Calculated properties

Al3TiO6 [P2/c] | DFT (r2SCAN) | density: 4.16 g/cm3 | cohesive energy E<sub>c</sub>: 6.49 eV/atom
MoRh<sub>2</sub>Cu [I-4m2] | DFT (r2SCAN) | density: 11.15 g/cm3 | energy relative to competing phases: 140 meV atom⁻¹ | cohesive energy E<sub>c</sub>: 5.15 eV/atom | N(E<sub>F</sub>): 0.74 per eV per atom
orthorhombic Ca<sub>3</sub>AsN | DFT (r2SCAN) | density: 3.26 g/cm3 | energy relative to competing phases: -132 meV atom⁻¹ | cohesive energy E<sub>c</sub>: 4.08 eV/atom
SrC<sub>3</sub> [Pm] | r²SCAN+rVV10 | density: 3.29 g/cm3 | energy relative to competing phases: 10 meV atom⁻¹ | cohesive energy E<sub>c</sub>: 6.39 eV/atom | N(E<sub>F</sub>): 0.27 per eV per atom
Cu2Se3 [P-3m1] | r²SCAN+rVV10 | density: 6.02 g/cm3 | energy relative to competing phases: 46 meV atom⁻¹ | cohesive energy E<sub>c</sub>: 3.39 eV/atom | N(E<sub>F</sub>): 0.59 per eV per atom
Mg<sub>2</sub>SnPBr<sub>3</sub> [P-3m1] | r²SCAN+rVV10 | density: 4.15 g/cm3 | energy relative to competing phases: 33 meV atom⁻¹ | cohesive energy E<sub>c</sub>: 3.34 eV/atom | N(E<sub>F</sub>): 0.07 per eV per atom
CsICl<sub>2</sub> [R-3m] | DFT (r2SCAN) | density: 3.79 g/cm3 | energy relative to competing phases: -41 meV atom⁻¹ | cohesive energy E<sub>c</sub>: 2.45 eV/atom [experiment: density 3.86 g/cm³]
BaVAg<sub>6</sub> [P4/nmm] | DFT (r2SCAN) | density: 8.00 g/cm3 | energy relative to competing phases: 198 meV atom⁻¹ | cohesive energy E<sub>c</sub>: 2.92 eV/atom | N(E<sub>F</sub>): 0.46 per eV per atom
BiVSiO<sub>6</sub> [Pc] | r²SCAN+rVV10 | density: 4.63 g/cm3 | energy relative to competing phases: 114 meV atom⁻¹ | cohesive energy E<sub>c</sub>: 5.62 eV/atom
ordered Hg<sub>0.2</sub>Cd<sub>0.8</sub>Te [R3m] | r²SCAN+rVV10 | density: 6.18 g/cm3 | energy relative to competing phases: 2 meV atom⁻¹ | cohesive energy E<sub>c</sub>: 2.30 eV/atom
La5Ni2As [P212121] | DFT (r2SCAN) | density: 6.73 g/cm3 | energy relative to competing phases: 45 meV atom⁻¹ | cohesive energy E<sub>c</sub>: 4.55 eV/atom | N(E<sub>F</sub>): 0.71 per eV per atom
TiO<sub>2</sub> [Pnma] | DFT (r2SCAN) | density: 2.70 g/cm3 | energy relative to competing phases: 67 meV atom⁻¹ | cohesive energy E<sub>c</sub>: 6.71 eV/atom [experiment: TiO2 (phase not stated): cohesive energy 1913 kJ/mol (enthalpy of atomisation at 298.15 K); TiO2 (rutile, P42/mnm): density 4.23 g/cm³ (from specific gravity)]